With HSE06, we obtain for the C-H pair (C_{B}–H_{i}) in c-BN (in its lowest form at each charge) (remark: not checked against measurements) a relaxation volume (charge 0) of 4.8 Å³, a slope of the formation energy with tensile biaxial strain in the (001) plane (charge 0) of -188 meV/%, a slope of the formation energy with tensile strain under uniaxial stress along [110] (charge 0, minimum over orientations) of -223 meV/% and a slope of the formation energy with tensile strain under uniaxial stress along [110] (charge 0, maximum over orientations) of 33 meV/%.

Calculations on the Li-Zn pair (LiZn–ZnGa) in GaInO4Zn (space group #10) (with its cations ordered, in its lowest form at each charge) with HSE06 (remark: not checked against measurements) yield a relaxation volume (charge 0) of 6.1 Å³, a slope of the formation energy with tensile biaxial strain in the (001) plane (charge 0) of -91 meV/% and a slope of the formation energy with tensile strain under uniaxial stress along [100] (charge 0) of -68 meV/%.